| Crystal | Space group | System | Method | Remark | Result |
|---|---|---|---|---|---|
| Pb2MgReO6 | Fm-3m | - | AM05 | - | DOS within ~0.2 eV of EF 0.368 states/eV per atom |
| Nb₂C (niobium hemicarbide) | P-3m1 | sheared by +3.6% between the [1-100] and [11-20] axes | PBEsol | - | DOS within ~0.2 eV of EF 0.480 states/eV per atom; average band velocity magnitude at EF 2.939 10⁵ m/s; strain energy per atom 7.560 meV per atom; shear stress component 4.910 GPa |
| AgCu2Al4 | Cmmm | - | LDA | - | DOS within ~0.2 eV of EF 0.307 states/eV per atom |
| FeSi₂ (iron disilicide) | Fm-3m | +1.5% (111) biaxial strain, out-of-plane dimension fixed | vdW-DF-cx | - | DOS within ~0.2 eV of EF 0.900 states/eV per atom; average band velocity magnitude at EF 3.940 10⁵ m/s; strain energy per atom 6.048 meV per atom; mean in-plane stress (negative in compression) 4.744 GPa |
| CrSn₂ | P6₂22 | under biaxial strain of -1.5% in the (0001) plane | v2-sregTM | - | DOS within ~0.2 eV of EF 0.612 states/eV per atom; spin polarization near the Fermi level 1.77 %; maximum site-projected spin moment 2.805 μB |
| TaTcIrGa | P42/mmc | - | PBEsol | - | DOS within ~0.2 eV of EF 0.141 states/eV per atom |
| L12 niobium trialuminide | - | - | MVS | - | DOS within ~0.2 eV of EF 0.556 states/eV per atom; average band velocity magnitude at EF 6.027 10⁵ m/s |
| ZrTiNbSb | I4/mmm | - | PBEsol | - | DOS within ~0.2 eV of EF 0.688 states/eV per atom |
| SrMoS₃ | Pm-3m | - | r2SCAN+SOC | - | DOS within ~0.2 eV of EF 0.506 states/eV per atom |
| NbAu | P4/mmm | +2% biaxial strain in the (001) plane | PBEsol | - | DOS within ~0.2 eV of EF 0.782 states/eV per atom; average band velocity magnitude at EF 5.422 10⁵ m/s; strain energy per atom 5.087 meV per atom; mean in-plane stress (negative in compression) 2.869 GPa |
| PdCuSn6 | R-3 | on the lattice of PdAuSn6 | optPBE-vdW | doubtful | DOS within ~0.2 eV of EF 0.461 states/eV per atom |
| Sn₂PtTe₆ | P-3m1 | under biaxial strain of -3.6% in the (10-10) plane | rev-vdW-DF2 | - | DOS within ~0.2 eV of EF 0.509 states/eV per atom; mean in-plane stress (negative in compression) -2.543 GPa |
| La2Ni4ZnAl3 | P-4m2 | - | PBEsol | - | DOS within ~0.2 eV of EF 0.791 states/eV per atom |
| MoS₂ (moly disulfide) | R-3m | - | optPBE-vdW | - | DOS within ~0.2 eV of EF 0.474 states/eV per atom; average band velocity magnitude at EF 3.651 10⁵ m/s |
| Pd₄Co₅ | I4/mmm | without spin polarization | LDA (VWN) | - | DOS within ~0.2 eV of EF 2.812 states/eV per atom |
| cubic PuAl₃ | - | - | PBEsol+SOC | not the ground state | DOS within ~0.2 eV of EF 1.640 states/eV per atom; maximum site-projected spin moment 4.458 μB; largest orbital moment magnitude on any atom 2.385 μB |